DFT results

1. Ni₃PrTb₂ (Pnma): DFT-PBE E_f -0.39 eV per atom
2. high quartz (O₂Si): DFT-PBEsol E_f -2.88 eV per atom [experimental value: O2Si (low quartz (α-quartz), P3121): formation enthalpy = -910.9 kJ/mol (298 K)]
3. BaSc2TiO6 (R32): vdW-DF-C09 (remark: doubtful: it includes the strain energy of another functional's geometry) E_f -3.48 eV per atom
4. Li2TaSbO6 (R-3): DFT-r2SCAN (remark: doubtful: it includes the strain energy of another functional's geometry) E_f -2.42 eV per atom